Simulation summary

With DFT (PBEsol), we obtain for the band of the O-H stretch of OH bonded to Si (the higher in wavenumber of 2 such; one mode per cell) at the reacting site after the step Y-O-H* + HfCl4 → Y-O-HfCl3* + HCl (earlier: YCp3 binds at O-H and loses Cp as CpH, then H2O replaces the grafted group's Cp with OH, releasing CpH (twice)) on α-cristobalite SiO$_{2}$(101) surface with 4.9 single silanol groups per nm² (simulation cell of 1.6 nm²) (remark: such values missed their lab check in r2SCAN+rVV10; another conformer than in r2SCAN+rVV10; one OH had gained or lost an atom beforehand, which the equation doesn't show; the product may have lower forms) a harmonic wavenumber of 3749 cm⁻¹.

With r2SCAN+rVV10, we obtain for the band of the O-H stretch of hydrogen-bonded OH bonded to two Hf (one mode per cell) at the reacting site after the step OH* + MeSO3H → O3SMe* + H2O on hydroxylated m-HfO$_{2}$($\bar{1}$11) with 2.3 terminal and 2.3 bridging OH groups per nm² (simulation cell of 1.3 nm²) (remark: such values missed their lab check in r2SCAN+rVV10; the product may have lower forms) a harmonic wavenumber of 3719 cm⁻¹ and a harmonic frequency with H replaced by D of 2707 cm⁻¹.

With rev-vdW-DF2, we obtain for the band of the Si-H stretch of SiH bonded to three Si (2 modes per cell) beside the reacting site before the step SiH2Cl2(g) → SiHCl2* + H* (at two bonded surface atoms (bare Si and bare Si)) on otherwise H-covered Si(110) (1.3 nm² cell) an intensity-weighted band centre (harmonic) of 2061 cm⁻¹.

Calculations on a loss peak (mostly the free N-H stretch of hydrogen-bonded NH2 bonded to Hf and Si) in the infrared difference spectrum (after less before, reacting groups only, field normal to the surface, 20 cm-1 line width) of the step N-HfCl2(NH2)* + NH3 → N-HfCl(NH2)2* + HCl (earlier: HfCl4 binds at N-H and loses Cl as HCl, then NH3 replaces the grafted group's Cl with NH2, releasing HCl) on β-Si3N4(0001) with 6.0 NH2 and 6.0 NH per nm² (1.5 nm² cell) with r2SCAN+rVV10 (remark: such values missed their lab check in r2SCAN+rVV10; the product may have lower forms) yield a harmonic wavenumber of 3445 cm⁻¹.

Calculations on Sc on Ga's site next to interstitial N in wurtzite GaN (space group P63mc) (charge +2, Cs symmetry, local vibrational mode: the 3rd highest of 3, in a phonon gap) with RPBE at r2SCAN's lattice (remark: its lab check passed, but had no case like this) yield a harmonic wavenumber of 389 cm⁻¹.

Calculations on the band of the antisymmetric deformation of CH3 bonded to two Zn (2 modes per cell) at the reacting site after the step AlMe2* → AlMe* + Me* (earlier: AlMe3 monomer dissociates at its bond to Me) on bare amorphous InGaZnO$_{4}$ (simulation cell of 1.2 nm²) with r2SCAN+rVV10 (remark: such values missed their lab check in r2SCAN+rVV10; one small patch, and a learned potential made the glass; the product may have lower forms) yield an intensity-weighted band centre (harmonic) of 1443 cm⁻¹ and a harmonic frequency with H replaced by D of 1042 cm⁻¹.

With DFT (PBEsol), we obtain for the band of the bend of SiH bonded to three Ru (mixed with the antisymmetric stretch of H bonded to Ru and Si; the lower in wavenumber of 2 such; 2 modes per cell) at the reacting site before the step SiH3* → SiH2* + H* (earlier: SiH4 dissociates at its bond to H) on bare (0001)-oriented Ru (simulation cell of 1.0 nm²) (remark: such values missed their lab check in r2SCAN+rVV10; other bonds also changed, which the equation doesn't show) an intensity-weighted band centre (harmonic) of 503 cm⁻¹.